cleavage of hydrogen from surface-bound SiHI2, with SiI2 and H both staying adsorbed, on tetragonal MoSi2(112) terminated by silicon was studied in harmonic transition-state theory on RPBE//rev-vdW-DF2, where its log10(k_1/s⁻¹), forward step, T = 200 °C equals 7.1, its log10(k_1/s⁻¹), forward step, T = 300 °C equals 8.0 and its log10(k_1/s⁻¹), forward step, T = 400 °C equals 8.7. Within harmonic transition-state theory on r²SCAN+rVV10//rev-vdW-DF2, the elementary step hfac* → CF3C(O)CC(CF3)O* + H* over Ru(0001) (hfac: hexafluoroacetylacetonate) (remark: the same calculation in rev-vdW-DF2 missed its lab check on barriers) is found to have a log10(k_1/s⁻¹), forward step, T = 200 °C of 5.0, a log10(k_1/s⁻¹), forward step, T = 300 °C of 6.6, a log10(k_1/s⁻¹), forward step, T = 400 °C of 7.7 and a common logarithm of the rate constant of the back reaction in s⁻¹ per site, at 300 °C and unit coverages of 5.4. the reaction CH3CH(CH3)NCHCHO* + O* → CH3CH(CH3)NCHCO* + OH* on the Ni(111) surface was studied in harmonic transition-state theory on RPBE//rev-vdW-DF2, where its log10 of the forward rate constant in site⁻¹ s⁻¹ at 200 °C and unit coverages equals 1.5, its log10 of the forward rate constant in site⁻¹ s⁻¹ at 300 °C and unit coverages equals 3.5, its log10 of the forward rate constant in site⁻¹ s⁻¹ at 400 °C and unit coverages equals 5.0 and its common logarithm of the rate constant of the back reaction in s⁻¹ per site, at 300 °C and unit coverages equals 2.1. the reaction Ti(N(CH3)2)* → Ti* + N(CH3)2* on Al-terminated γ-TiAl(110) was studied in harmonic transition-state theory on r²SCAN+rVV10//rev-vdW-DF2 (remark: the same calculation in rev-vdW-DF2 missed its lab check on barriers; the energy of spin polarization is rev-vdW-DF2's; the slab's lower magnetic state isn't used), where its log10(k_1/s⁻¹), forward step, T = 200 °C equals 0.7, its log10(k_1/s⁻¹), forward step, T = 300 °C equals 2.8, its log10(k_1/s⁻¹), forward step, T = 400 °C equals 4.3 and its common logarithm of the rate constant of the back reaction in s⁻¹ per site, at 300 °C and unit coverages equals 9.5. Within harmonic transition-state theory on r²SCAN+rVV10//rev-vdW-DF2, the reaction Ta(NH3)I5* → Ta(NH2)I5* + H* on N-terminated ε-TaN(10-11) (remark: the same calculation in rev-vdW-DF2 missed its lab check on barriers; further bonds break past the saddle) is found to have a log10(k_1/s⁻¹), forward step, T = 200 °C of 10.6, a log10(k_1/s⁻¹), forward step, T = 300 °C of 11.0, a log10(k_1/s⁻¹), forward step, T = 400 °C of 11.3 and a common logarithm of the rate constant of the back reaction in s⁻¹ per site, at 300 °C and unit coverages of 0.7. Within harmonic transition-state theory on optB88-vdW//rev-vdW-DF2, the reaction Pt(CH3)3(Cp)* → Pt(CH2)(CH3)2(Cp)* + H* on Si-terminated PtSi(011) (axes b < a < c) (remark: the same calculation in rev-vdW-DF2 missed its lab check on barriers) is found to have a log10(k_1/s⁻¹), forward step, T = 200 °C of 0.5, a log10(k_1/s⁻¹), forward step, T = 300 °C of 2.5, a log10(k_1/s⁻¹), forward step, T = 400 °C of 3.9, a common logarithm of the rate constant of the back reaction in s⁻¹ per site, at 300 °C and unit coverages of -16.0 and a log10 of the reactive sticking probability at 300 °C of -7.9. Within harmonic transition-state theory on r²SCAN+rVV10//rev-vdW-DF2, the elementary step H2* + Cl* → HCl* + H* on Al3Ta(110) with Al termination (remark: the same calculation in rev-vdW-DF2 missed its lab check on barriers) is found to have a log10 of the forward rate constant in site⁻¹ s⁻¹ at 200 °C and unit coverages of -4.7, a log10 of the forward rate constant in site⁻¹ s⁻¹ at 300 °C and unit coverages of -2.1, a log10 of the forward rate constant in site⁻¹ s⁻¹ at 400 °C and unit coverages of -0.3 and a common logarithm of the rate constant of the back reaction in s⁻¹ per site, at 300 °C and unit coverages of 12.5. the surface reaction MoF6* + SiH3* ⟶ MoF5* + SiH3F* on the Si-terminated Mo3Si(110) slab was studied in harmonic transition-state theory on RPBE//rev-vdW-DF2 (remark: DFT didn't follow the whole path; further bonds break past the saddle), where its log10 of the forward rate constant in site⁻¹ s⁻¹ at 200 °C and unit coverages equals -0.2, its log10 of the forward rate constant in site⁻¹ s⁻¹ at 300 °C and unit coverages equals 1.8, its log10 of the forward rate constant in site⁻¹ s⁻¹ at 400 °C and unit coverages equals 3.2 and its common logarithm of the rate constant of the back reaction in s⁻¹ per site, at 300 °C and unit coverages equals -5.0. Within harmonic transition-state theory on rev-vdW-DF2, the bond scission of adsorbed CHCHCHCO that gives CHCHCHC* and O* on copper (111) (remark: this method missed its lab check on barriers) is found to have a log10(k_1/s⁻¹), forward step, T = 200 °C of -3.0, a log10(k_1/s⁻¹), forward step, T = 300 °C of -0.2, a log10(k_1/s⁻¹), forward step, T = 400 °C of 1.8 and a common logarithm of the rate constant of the back reaction in s⁻¹ per site, at 300 °C and unit coverages of 6.0. C2H2(ads) → CHC(ads) + H(ads) on Si-terminated C54-phase TiSi2(111) was studied in harmonic transition-state theory on RPBE//rev-vdW-DF2, where its log10(k_1/s⁻¹), forward step, T = 200 °C equals -6.1, its log10(k_1/s⁻¹), forward step, T = 300 °C equals -2.7, its log10(k_1/s⁻¹), forward step, T = 400 °C equals -0.3, its common logarithm of the rate constant of the back reaction in s⁻¹ per site, at 300 °C and unit coverages equals 3.8 and its log10 of the reactive sticking probability at 300 °C equals -4.2. the reaction Al(CH3)3* + MoOF4* → Al(CH3)3F* + MoOF3* on Mo(110) was studied in harmonic transition-state theory on rev-vdW-DF2 (remark: this method missed its lab check on barriers; the barrier may be too low, as DFT didn't follow the whole path), where its log10 of the forward rate constant in site⁻¹ s⁻¹ at 200 °C and unit coverages equals 10.4, its log10 of the forward rate constant in site⁻¹ s⁻¹ at 300 °C and unit coverages equals 10.9, its log10 of the forward rate constant in site⁻¹ s⁻¹ at 400 °C and unit coverages equals 11.3 and its common logarithm of the rate constant of the back reaction in s⁻¹ per site, at 300 °C and unit coverages equals 6.4. Within harmonic transition-state theory on optB88-vdW//rev-vdW-DF2, SiH* dissociation to H* and Si* on the Rh(111) surface (remark: the same calculation in rev-vdW-DF2 missed its lab check on barriers; the saddle is mainly another motion than the bond's breaking) is found to have a log10(k_1/s⁻¹), forward step, T = 200 °C of 7.2, a log10(k_1/s⁻¹), forward step, T = 300 °C of 8.2, a log10(k_1/s⁻¹), forward step, T = 400 °C of 9.0 and a common logarithm of the rate constant of the back reaction in s⁻¹ per site, at 300 °C and unit coverages of 7.2. Within harmonic transition-state theory on RPBE//rev-vdW-DF2, cleavage of chlorine from surface-bound AlClI3, with AlI3 and Cl both staying adsorbed, on θ-CuAl2(001) terminated by aluminum (remark: an adsorbate has partly split; no saddle was found on the path) is found to have a log10(k_1/s⁻¹), forward step, T = 200 °C of 12.8, a log10(k_1/s⁻¹), forward step, T = 300 °C of 13.0 and a log10(k_1/s⁻¹), forward step, T = 400 °C of 13.1. Within harmonic transition-state theory on rev-vdW-DF2, the bond scission of adsorbed CH2C(C)OH that gives CHC(C)OH* and H* on iridium (211) (remark: this method missed its lab check on barriers) is found to have a log10(k_1/s⁻¹), forward step, T = 200 °C of 13.0, a log10(k_1/s⁻¹), forward step, T = 300 °C of 13.1, a log10(k_1/s⁻¹), forward step, T = 400 °C of 13.1 and a common logarithm of the rate constant of the back reaction in s⁻¹ per site, at 300 °C and unit coverages of 5.0. Within harmonic transition-state theory on r²SCAN+rVV10//rev-vdW-DF2, Sc(CH3)I2* + H* -> ScI2* + CH4* on Al/Sc-terminated Al3Sc (111) (remark: the same calculation in rev-vdW-DF2 missed its lab check on barriers; the saddle is only one stage's, and another may be higher; DFT didn't follow the whole path) is found to have a log10 of the forward rate constant in site⁻¹ s⁻¹ at 200 °C and unit coverages of 3.6, a log10 of the forward rate constant in site⁻¹ s⁻¹ at 300 °C and unit coverages of 5.2, a log10 of the forward rate constant in site⁻¹ s⁻¹ at 400 °C and unit coverages of 6.4 and a common logarithm of the rate constant of the back reaction in s⁻¹ per site, at 300 °C and unit coverages of 6.1. Within harmonic transition-state theory on r²SCAN+rVV10//rev-vdW-DF2, the dissociation of SiClN(C(CH3)(NCH3))(CH3)* into SiN(C(CH3)(NCH3))(CH3)* and Cl* on Ni-terminated δ-Ni2Si(100) (cell axes b < a < c) (remark: the same calculation in rev-vdW-DF2 missed its lab check on barriers; the surface itself rearranges) is found to have a log10(k_1/s⁻¹), forward step, T = 200 °C of 9.0, a log10(k_1/s⁻¹), forward step, T = 300 °C of 9.6, a log10(k_1/s⁻¹), forward step, T = 400 °C of 10.0 and a common logarithm of the rate constant of the back reaction in s⁻¹ per site, at 300 °C and unit coverages of 9.9.